DFT results

Calculations on an indium dopant on a gallium site (site 3 of 3) in Ga3B2P5 (No. 160) (1 of 9 replaced) with r2SCAN meta-GGA yield a unit cell dimension a of 3.623 angstrom, a cell length c of 45.02 angstrom, a ⟨d⟩ from the doped site to its 4 NNs of 2.440 angstrom and a change in average atomic volume of 1.977 %.
With r2SCAN meta-GGA, we obtain for a (11-20) slab of RaSb2O6 (No. 162) (d_slab = 8.0 Å) an electron affinity χ of 4.39 eV.
With r2SCAN+SOC, we obtain for a (101) slab of TaMoN (No. 129) (d_slab = 8.6 Å) a work function of 4.63 eV.
With r2SCAN meta-GGA, we obtain for a (010) slab of Ba3SiI2 (No. 70) (d_slab = 3.5 Å) a specific surface energy of 0.33 J/m2.
With LDA+U, we obtain for the neutral oxygen vacancy (6-fold site) in Na4NpO5 (No. 87) (30 atoms per supercell) a calculated energy of the lowest unoccupied state relative to the highest occupied state of 1.238 eV.
With HSE06 hybrid DFT, we obtain for a neutral tellurium-on-mercury antisite defect in Cd2HgZnTe4 (No. 111) (32 atoms per supercell) (remark: doubtful) a calculated largest spacing between adjacent energy levels near the Fermi level of 1.269 eV and a calculated energy of the lowest unoccupied state relative to the highest occupied state of 1.269 eV.
Calculations on the (10-10) surface of Zr2V3Ir (P63/mmc) (8.9 Å film) with DFT (PBEsol) yield a work function of 3.73 eV.
With r2SCAN-L, we obtain for a neutral Th-on-Os antisite in ThOsSi3 (I4mm) (25-atom cell, from the pure elements) (remark: doubtful: it includes the strain energy of another functional's geometry) a formation enthalpy of 5.97 eV.
Calculations on MgRh4In3 (No. 139) with r2SCAN meta-GGA yield an E_f of -0.59 eV atom⁻¹.
With r2SCAN meta-GGA, we obtain for Hf substituting for Sr (site 1 of 2) in BaSr2Cu (R3m) (1 in 14) a ⟨d⟩ from the doped site to its 3 NNs of 2.585 angstrom and a change in average atomic volume of -3.494 %.
Calculations on TiAl2 (No. 141) with r2SCAN+rVV10 yield a N(E) within ~0.4 eV of E_F of 0.415 states/eV per atom.
Calculations on a (100) slab of Hf5RhSb2 (No. 140) (d_slab = 10.9 Å) with SOGGA yield a N(E) within ~0.2 eV of E_F of 1.046 states/eV per atom.
With HSE06 hybrid DFT, we obtain for a (100) slab of ordered In0.6Al0.4Sb (No. 44) (d_slab = 6.8 Å) a specific surface energy of 0.52 J/m2.
Calculations on a (010) slab of SrSnS2 (No. 8) (d_slab = 11.7 Å) with r2SCAN meta-GGA yield a calculated energy gap of 1.83 eV.
With HSE06 hybrid DFT, we obtain for CaZnAs (No. 12) an average electron effective mass of 0.37 m0.
With HSE12s, we obtain for a (010) slab of Nb2Te3 (No. 11) (d_slab = 5.4 Å) (remark: doubtful: this k-mesh is coarse for a metal) an electron affinity χ of 4.39 eV.